DFT results

formula; system; theory; remark; defect-induced initial-state C 1s CLS of a single atom at 3.1 Å from the centre of the defect [eV]; defect-induced initial-state O 1s CLS of a single atom at 3.1 Å from the centre of the defect [eV]; defect-induced initial-state O 1s CLS of a single atom at 3.2 Å from the centre of the defect [eV]; defect-induced initial-state C 1s CLS of a single atom at 3.2 Å from the centre of the defect [eV]; defect-induced Si 2p BE shift without final-state effects (mean of 2 atoms 3.3 Å from the defect center) [eV]; defect-induced O 1s BE shift without final-state effects (mean of 3 atoms 3.3 Å from the defect center) [eV]
SiO2/4H-SiC (polar faces); "C dangling bond (backed by three Si) with added NH2 (charge 0; 0.6 Å into the amorphous SiO2 from the interface at the C face (000-1) of 4H-SiC; nearest its centre are N at 0.3 Å, H at 1.0 Å and H at 1.0 Å) in a stack"; PBEsol on HSE06 geometries; "atoms' shifts narrowly missed their lab check; one small model of the interface"; 0.04; -0.24; 0.07; 0.00; 0.03; 0.05